First-principles data

Crystal & Case & Theory & Remark & Transition level above valence band of amorphous Si3N4 (+3/+2) [eV] \\
\hline
Si dangling bond with three N back-bonds plus an added S atom near the interface between SiO₂ and Si₃N₄ & d_int = 6.8 Å (in a-Si₃N₄, from interface #1) & TASK & one site in one model; a metastable level in HSE06; the glass itself may hold the carrier; a lower structure may be missing; the passivant also bonds to other atoms; the passivant doesn't stay bonded at the defect; the defect moves or rebonds away from this site; its rebonding leaves an atom further out short of a bond; the same calculation in HSE06 missed its lab check & 0.00 \\